Computed values

Task: estimate the optB88-vdW//rev-vdW-DF2 result for the heterogeneous reaction MoO$_{2}$Cl$_{2}$(gas) + 2 Si$_{2}$Cl$_{6}$(gas) + 5 H$_{2}$(gas) → MoSi$_{2}$(solid) + 2 SiCl$_{3}$OH(gas) + 8 HCl(gas) (remark: this method missed its lab check, putting depositions too far uphill).
Answer: ΔE$_{rxn}$ (electronic) 2.49 eV, ΔG$_{rxn}$ (200 °C, each gas at 1 bar) 1.12 eV, ΔG$_{rxn}$ (300 °C, each gas at 1 bar) 0.80 eV and ΔG$_{rxn}$ (400 °C, each gas at 1 bar) 0.48 eV

Q: What does optB88-vdW//rev-vdW-DF2 give for the reaction Ru(cod)(CO)3(g) + 19 N2O(g) → Ru(s) + 11 CO2(g) + 6 H2(g) + 19 N2(g) (cod: 1,5-cyclooctadiene) (remark: this method missed its lab check, putting depositions too far uphill)?
A: The ΔE$_{rxn}$ (electronic) is -45.14 eV, the ΔG$_{rxn}$ (200 °C, each gas at 1 bar) is -57.73 eV, the ΔG$_{rxn}$ (300 °C, each gas at 1 bar) is -59.95 eV and the ΔG$_{rxn}$ (400 °C, each gas at 1 bar) is -62.21 eV.

Task: estimate the optB88-vdW//rev-vdW-DF2 result for the reaction TiCl4(g) + 5/2 SiH4(g) → TiSi2(s) + 1/2 SiCl2(g) + 7/2 H2(g) + 3 HCl(g) (remark: this method missed its lab check, putting depositions too far uphill).
Answer: ΔE$_{rxn}$ (electronic) 3.25 eV, ΔG$_{rxn}$ (200 °C, each gas at 1 bar) 1.19 eV, ΔG$_{rxn}$ (300 °C, each gas at 1 bar) 0.79 eV and ΔG$_{rxn}$ (400 °C, each gas at 1 bar) 0.39 eV

Q: What does optB88-vdW//rev-vdW-DF2 give for the reaction RuCp2(g) + Al(CH3)3(g) + 1.265 H2(g) → RuAl(s) + 37/17 CpH(g) + 36/17 CH4(g) (remark: this method missed its lab check, putting depositions too far uphill)?
A: The ΔE$_{rxn}$ (electronic) is -2.10 eV, the ΔG$_{rxn}$ (200 °C, each gas at 1 bar) is -2.48 eV, the ΔG$_{rxn}$ (300 °C, each gas at 1 bar) is -2.59 eV and the ΔG$_{rxn}$ (400 °C, each gas at 1 bar) is -2.70 eV.

Q: What does optB88-vdW//rev-vdW-DF2 give for the reaction TaF5(g) + 5/2 [AlH(CH3)2]2(g) → Ta(s) + 1/2 Al(CH3)3(g) + 4 Al(CH3)2F(g) + 1/2 Al(CH3)F2(g) + 5/2 H2(g) (remark: this method missed its lab check, putting depositions too far uphill)?
A: The ΔE$_{rxn}$ (electronic) is 0.00 eV, the ΔG$_{rxn}$ (200 °C, each gas at 1 bar) is -3.11 eV, the ΔG$_{rxn}$ (300 °C, each gas at 1 bar) is -3.71 eV and the ΔG$_{rxn}$ (400 °C, each gas at 1 bar) is -4.32 eV.

Q: What does RPBE//rev-vdW-DF2 give for the reaction NiCp(NO)(g) + 2/3 Si3H8(g) → NiSi2(s) + CpH(g) + 13/6 H2(g) + NO(g) (remark: this method missed its lab check, putting depositions too far uphill)?
A: The ΔE$_{rxn}$ (electronic) is -0.09 eV, the ΔG$_{rxn}$ (200 °C, each gas at 1 bar) is -1.50 eV, the ΔG$_{rxn}$ (300 °C, each gas at 1 bar) is -1.78 eV and the ΔG$_{rxn}$ (400 °C, each gas at 1 bar) is -2.05 eV.

Q: What does optB88-vdW//rev-vdW-DF2 give for the reaction Sc(Me-amd)3(g) + 3 AlH3(N(CH3)3)(g) → Al3Sc(s) + 3 N(CH3)3(g) + 3 CH3CHNCH3(g) + 3 HCN(g) + 6 H2(g) (Me-amd: N,N'-dimethylacetamidinate) (remark: this method missed its lab check, putting depositions too far uphill)?
A: The ΔE$_{rxn}$ (electronic) is 8.76 eV, the ΔG$_{rxn}$ (200 °C, each gas at 1 bar) is 0.78 eV, the ΔG$_{rxn}$ (300 °C, each gas at 1 bar) is -0.69 eV and the ΔG$_{rxn}$ (400 °C, each gas at 1 bar) is -2.15 eV.

Q: What does RPBE//rev-vdW-DF2 give for the reaction TiBr4(g) + 3/2 SiH4(g) → TiSi(s) + 1/2 SiBr2(g) + 3/2 H2(g) + 3 HBr(g) (remark: this method missed its lab check, putting depositions too far uphill)?
A: The ΔE$_{rxn}$ (electronic) is 3.20 eV, the ΔG$_{rxn}$ (200 °C, each gas at 1 bar) is 1.63 eV, the ΔG$_{rxn}$ (300 °C, each gas at 1 bar) is 1.33 eV and the ΔG$_{rxn}$ (400 °C, each gas at 1 bar) is 1.03 eV.